First-principles data

alpha-gallium oxide (R-3c, No. 167), oxygen vacancies, q = +2, without phonon-carrier scattering, orientational average by PBEsol (partly with r2SCAN force constants) + T-matrix and Boltzmann transport (remark: the same calculation in r2SCAN missed its lab check on dopants that give free carriers; the defect's scattering is probably a little low; the change in the bonds probably reaches beyond the atoms calculated; a lower structure may have been missed; this charge state may not be the stable one) -> lattice contribution to the thermal conductivity at room temperature with 1 × 10¹⁷ defects per cm³ 15.2 W m⁻¹ K⁻¹, lattice thermal conductivity κ<sub>L</sub> (300 K, 1e18 defects/cm³) 15.2 W m⁻¹ K⁻¹, k<sub>L</sub> (300 K, defect conc. 1e19 cm⁻³) 15.0 W m⁻¹ K⁻¹, lattice contribution to the thermal conductivity at room temperature with 1 × 10²⁰ defects per cm³ 13.1 W m⁻¹ K⁻¹, lattice thermal conductivity at room temperature for a defect concentration of 1 × 10²¹ cm⁻³ 7.38 W m⁻¹ K⁻¹
C (Fd-3m), Cl on C's site, charge +2, spin 1/2, about C3v symmetry, nucleus: C with 4 C at 1.48 to 1.55 Å, 1.48 Å from the atom with the most spin, mean of 3 alike by HSE06 -> A(¹³C) principal value (smallest in magnitude) -19.1 MHz, middle principal component of the carbon-13 HFC tensor (ordered by magnitude) -20.9 MHz, A(¹³C) principal value (largest in magnitude) -22.7 MHz, core spin-polarisation contribution to the ¹³C Fermi contact term 2.67 MHz
neutral F atom interacting with a neutral Lu atom in vacuum, lowest electronic state found, relative to the separated-atom limit by scalar-relativistic Hartree-Fock (remark: not checked against measurements) -> interaction energy at a separation of 1.1 Å 33.35 eV, interaction energy at a separation of 1.2 Å 18.90 eV, interaction energy at a separation of 1.3 Å 9.406 eV, interaction energy at a separation of 1.4 Å 3.154 eV, interaction energy at a separation of 1.5 Å -0.858 eV, interaction energy at a separation of 1.6 Å -3.325 eV
loss of one Br atom from adsorbed SiBrN(CH<sub>3</sub>)<sub>2</sub> to the surface, forming SiN(CH<sub>3</sub>)<sub>2</sub>* and Br*, on Si-terminated TiSi<sub>2</sub> (C54) (111) by r2SCAN+rVV10//rev-vdW-DF2 (remark: the same calculation in rev-vdW-DF2 missed its lab check) -> energy barrier for the surface reaction from the adsorbed initial state 0.56 eV
pre-reaction complex of the gas-phase reaction Al(CH<sub>3</sub>)<sub>3</sub> + SiH(NH<sub>2</sub>)<sub>3</sub> → AlH(CH<sub>3</sub>)<sub>2</sub> + Si(CH<sub>3</sub>)(NH<sub>2</sub>)<sub>3</sub>, singlet; second reactant: a molecular model of a hydride on nitride; surface modeled: silicon nitride by ωB97X-D3(BJ) -> separation of the silicon and carbon atoms between which the reaction forms a bond 3.50 Å, Mayer bond order (MBO) of the Si–C bond created during the reaction 0.03
gaseous TiMe by ωB97M(2)//PBE0-D3(BJ) -> energy of the broken-symmetry doublet relative to the quartet 26.9 kJ/mol
amorphous In-Ga-Zn-O (In:Ga:Zn = 3:1:2), O atom (bonded to 2 In, 1 Ga and 1 Zn; 2.99 Å from the defect) at an O vacancy holding one H (charge -1; as H on metal; the missing O was bonded to 2 In and 1 Ga; nearest metals In at 2.0 Å, In at 2.3 Å, Ga at 2.4 Å, Ga at 3.0 Å and Zn at 3.5 Å) by HSE06 on r2SCAN geometries (remark: such values missed their lab check; a learned potential made the glass; metals trap two of the electrons, and in HSE06 such forms are almost never as stable as charge +1) -> ¹⁷O QCC (C_Q) 3.47 MHz
deprotonation of [Pt(OH)<sub>2</sub>(H<sub>2</sub>O)<sub>4</sub>]²⁺ in water to give [Pt(OH)<sub>3</sub>(H<sub>2</sub>O)<sub>3</sub>]⁺ and H⁺ by PBE0-D3(BJ)/SMD//B3LYP-D4 with no outer waters and a literature proton hydration energy (remark: the same calculation in ωB97M-V/SMD missed its lab check; the method's mean absolute error on like measurements is 4.1 log units) -> acidity constant pK_a at 25 °C -6.7